Simulation summary

crystal; space group; theory; density of states within about 0.2 eV of the Fermi level [states/eV per atom]
CaRhBr6; R-3, rhombohedral; GGA-PBEsol; 0.725
Mn2FeCoN4; I-4, tetragonal; BEEF-vdW; 0.835